Calculations on an Ag-for-Os substitution in cubic AlOs in Pm-3m, #221 (rich limits from the elemental reference phases or the onset of spontaneous vacancy formation, neglecting secondary compound phases) with r²SCAN (remark: not checked against measurements) yield a heat of solution of bulk silver at the Os-rich limit of 0.54 eV and a heat of solution of bulk silver at the Al-rich limit of -0.35 eV.
With PBE0-D3(BJ) on r2SCAN+rVV10 geometries, we obtain for one N2 molecule in amorphous SiO_x (x = 1.5) in a supercell of composition Si44O66 (most stable location in one simulation box, center-to-nearest-atom distance in undisturbed glass: 3.05 Å, shortest contact: N···O 2.95 Å) (remark: not checked against measurements; the glass is a bond-switching model) an incorporation energy E_inc (free-gas reference, negative means bound) of -0.28 eV.
With PBEsol on r2SCAN geometries, we obtain for a W-for-Al substitution in cubic AlMo3 in Pm-3n, #223 (rich limits from the elemental reference phases or the onset of spontaneous vacancy formation, neglecting secondary compound phases) (remark: not checked against measurements) a heat of solution of bulk tungsten at the Mo-rich limit of 0.79 eV and a heat of solution of bulk tungsten at the Al-rich limit of 1.74 eV.
Calculations on an Ir-for-Si substitution in orthorhombic NiSi (nickel monosilicide) in Pnma, #62 with PBEsol on r2SCAN geometries (remark: not checked against measurements) yield a solution energy of Ir relative to bulk Ir and bulk Si of 2.33 eV.
With PBEsol on r2SCAN geometries, we obtain for Bi on Mo's site in Mo2C in Pbcn (remark: not checked against measurements) a solution energy of Bi relative to bulk Bi and bulk Mo of 5.27 eV.
Calculations on an Ag-for-Si substitution in cubic Mo3Si (trimolybdenum silicide) in Pm-3n, #223 (rich limits from the elemental reference phases or the onset of spontaneous vacancy formation, neglecting secondary compound phases) with optB86b-vdW on r2SCAN geometries (remark: not checked against measurements) yield a heat of solution of bulk silver at the Mo-rich limit of 1.33 eV and a heat of solution of bulk silver at the Si-rich limit of 2.55 eV.
Calculations on Au on Ti's site in TiSi in Pnma (rich limits set by the pure elements or spontaneous vacancies, ignoring other compounds) with optB86b-vdW on r2SCAN geometries (remark: not checked against measurements) yield a heat of solution of bulk gold at the Ti-rich limit of 3.23 eV and a heat of solution of bulk gold at the Si-rich limit of 1.68 eV.
Calculations on ruthenium interstitial in amorphous ZnSnO3 (+4 charge state, Fermi level at the middle of the gap, averaged over supercells using the most stable site in each) with DD-PBE0 on r2SCAN geometries (remark: not checked against measurements; a learned potential made the glass; charge or spin leaves the guest in some cells; an electronic state is unsure; this method may prefer other sites) yield an incorporation energy relative to an isolated Ru atom of -7.01 eV.
With r2SCAN+rVV10 on r2SCAN geometries, we obtain for molybdenum interstitial in amorphous MgAl2O4 (+3 charge state, Fermi level at the middle of the gap, averaged over supercells using the most stable site in each) (remark: not checked against measurements; a learned potential made the glass) a solution energy with bulk molybdenum as the reference state of 2.83 eV and an incorporation energy relative to an isolated Mo atom of -3.15 eV.
With DD-PBE0 on r2SCAN geometries, we obtain for an extra Ni atom in amorphous SrTiO3 (charge 0, mean over cells' lowest sites) (remark: not checked against measurements; a learned potential made the glass) an incorporation energy relative to an isolated Ni atom of -1.79 eV.
With r²SCAN, we obtain for a Re-for-Ni substitution in orthorhombic Ni2Si (dinickel silicide) in Pnma, #62 (lowest of the nonequivalent sites, elemental-reference or zero-vacancy-energy bounds for the rich limits, equilibrium with other compounds disregarded) (remark: not checked against measurements) a heat of solution of bulk rhenium at the Ni-rich limit of 1.01 eV and a heat of solution of bulk rhenium at the Si-rich limit of 0.22 eV.
With PBEsol on r2SCAN geometries, we obtain for gallium interstitial in amorphous ZrO2 (+1 charge state, Fermi level at the middle of the gap, averaged over supercells using the most stable site in each) (remark: not checked against measurements; a learned potential made the glass) a solution energy with bulk gallium as the reference state of 0.13 eV and an incorporation energy relative to an isolated Ga atom of -2.93 eV.
Calculations on an extra In atom in amorphous NbN (relaxed from the largest voids, mean over sites) with RPBE on r2SCAN geometries (remark: not checked against measurements; a learned potential made the glass; an estimate, as the glass settled further at some sites; the glass settled further at some sites) yield a solution energy with bulk indium as the reference state of 2.04 eV.
Calculations on tungsten interstitial in amorphous Zr2Al2O7 (defect charge 0, energetically preferred site of each cell, arithmetic mean over cells) with PBEsol on r2SCAN geometries (remark: not checked against measurements; a learned potential made the glass; an electronic state is unsure) yield a solution energy with bulk tungsten as the reference state of 4.12 eV and an incorporation energy relative to an isolated W atom of -5.03 eV.
With r²SCAN, we obtain for interstitial Cd in VN in P-6m2 (remark: not checked against measurements; a structure wasn't relaxed in its final electronic state; it pushes an atom of V off its site) an E_sol(Cd) vs. bulk Cd of 15.97 eV.
With PBEsol on r2SCAN geometries, we obtain for an extra Zn atom in amorphous WO3 (charge +2, Fermi level at mid-gap, mean over cells' lowest sites) (remark: not checked against measurements; a learned potential made the glass; the glass settled further in some cells) a solution energy with bulk zinc as the reference state of -3.47 eV and an incorporation energy relative to an isolated Zn atom of -5.05 eV.
Calculations on He trapped at a vacancy of O in RuO2 in P42/mnm (He next to 3 Ru and 1 O, including the vacancy's formation, He taken from He gas, removed O referred to the pure element) with PBEsol on rescaled r2SCAN geometries (remark: not checked against measurements; run without spin, though r2SCAN would give the crystal moments; it has a very soft mode at the vacancy, so its vibrations are rough) yield a solution energy with zero-point vibrational energy (ZPVE) evaluated at the r2SCAN level of 4.92 eV.
With r2SCAN+rVV10 on rescaled r2SCAN geometries, we obtain for one P atom captured by the Co monovacancy in cubic CoAl (cobalt monoaluminide) in Pm-3m, #221 (P neighbouring 8 Al and 6 Co, vacancy creation included, P from PH3 precursor giving off H2, Co removed to its elemental phase) (remark: not checked against measurements; run without spin, though r2SCAN would give the crystal moments) a solution energy without ZPE correction of 2.53 eV and a solution energy with zero-point vibrational energy (ZPVE) evaluated at the r2SCAN level of 2.34 eV.
Calculations on one O atom captured by the N monovacancy in trigonal V2N (divanadium nitride) in P-31m, #162 (most favorable of the nonequivalent N sites, O in 6-fold V coordination, counting the cost of creating the vacancy, chemical potentials of O from gaseous O2 and of N from its elemental phase) with RPBE on rescaled r2SCAN geometries (remark: not checked against measurements) yield a solution energy without ZPE correction of -0.71 eV and a solution energy with zero-point vibrational energy (ZPVE) evaluated at the r2SCAN level of -0.67 eV.
Calculations on zinc interstitial in amorphous HfO2 (defect charge 0, energetically preferred site of each cell, arithmetic mean over cells) with r2SCAN+rVV10 on r2SCAN geometries (remark: not checked against measurements; a learned potential made the glass; charge or spin leaves the guest in some cells; the glass settled further in some cells) yield a solution energy with bulk zinc as the reference state of 1.61 eV and an incorporation energy relative to an isolated Zn atom of -0.08 eV.
Calculations on Rh on B's site in TiB2 in P6/mmm (rich limits set by the pure elements or spontaneous vacancies, ignoring other compounds) with RPBE on r2SCAN geometries (remark: not checked against measurements; may not be converged with the cell's size) yield a heat of solution of bulk rhodium at the Ti-rich limit of 4.06 eV and a heat of solution of bulk rhodium at the B-rich limit of 5.61 eV.
Calculations on a Be-for-Ti substitution in cubic TiN (titanium(III) nitride) in Fm-3m, #225 (rich limits from the elemental reference phases or the onset of spontaneous vacancy formation, neglecting secondary compound phases) with optB86b-vdW on r2SCAN geometries (remark: not checked against measurements) yield a heat of solution of bulk beryllium at the Ti-rich limit of 1.72 eV and a heat of solution of bulk beryllium at the N-rich limit of -0.80 eV.
With DD-PBE0 on r2SCAN geometries, we obtain for Co_i in a-SiCN:H ([H] = 21 at.%) (+2 charge state, Fermi level at the middle of the gap, averaged over supercells using the most stable site in each) (remark: not checked against measurements; the glass is a bond-switching model; the guest binds to a flaw of the glass in some cells; the glass settled further in some cells) an incorporation energy relative to an isolated Co atom of -1.52 eV.
Calculations on a Cd-for-Ni substitution in cubic NiAl (nickel monoaluminide) in Pm-3m, #221 with RPBE on r2SCAN geometries (remark: not checked against measurements) yield a solution energy of Cd relative to bulk Cd and bulk Ni of 2.65 eV.